Computed values

bare α-quartz SiO$_{2}$(0001) closed by siloxane bridges, etch step (*O)SiF3 + HCl(g) → *OH + SiClF3(g) (HCl breaking the last Si-O back bond; once the site has reacted with 3 HF), supercell cross-section 1.44 nm² by RPBE//r2SCAN+rVV10 (remark: not checked against measurements) => adsorption energy of the pre-reaction complex (negative if exothermic) 0.05 eV, net energy change from isolated reactants to isolated products -0.08 eV, reaction energy E$_{rxn}$ (separated reactants to separated products, best of the sites sampled) -0.11 eV, relative energy of the adsorbed product state (separated reactants = 0) 0.05 eV, desorption energy of the gas-phase product -0.13 eV
a-Al$_{2}$O$_{3}$ with 7.2 F/nm², ligand transfer F* + HCOOH → HCOO* + HF, which hands HCOO to a top Al atom (originally bonded to 2 O and 2 F), 1.11 nm^2 surface supercell by r2SCAN+rVV10 (remark: not checked against measurements; one patch of a glass that a learned potential made; the surface is metastable, as it has a lower form) => adsorption energy of the unreacted molecule (negative = exothermic) -1.14 eV, overall reaction energy for the lowest-energy surface structure found, separated reactants to separated products -0.26 eV
a-HfO$_{2}$ with 6.7 F/nm², ligand transfer F* + BBr3 → Br* + BFBr2, which hands Br to a top Hf atom (originally bonded to 5 F and 1 O), 1.19 nm^2 surface supercell by r2SCAN+rVV10 (remark: not checked against measurements; one patch of a glass that a learned potential made; the surface is metastable, as it has a lower form) => adsorption energy of the unreacted molecule (negative = exothermic) -1.32 eV, energy of reaction between the separated reactants and the separated products -0.44 eV, reaction energy with products still adsorbed, relative to the separated reactants -0.65 eV, product desorption energy 0.20 eV
InN (000-1) face covered with adsorbed hydrogen, reaction GaCH3(g) + H* → GaH(CH3)* (insertion in a surface bond) at a surface N atom, H adatoms at 0.75 per surface atom, 1.30 nm² cell by rev-vdW-DF2//r2SCAN+rVV10 (remark: not checked against measurements) => precursor-state adsorption energy before reaction (negative = bound) -1.39 eV, reaction energy relative to the separated reactants -1.09 eV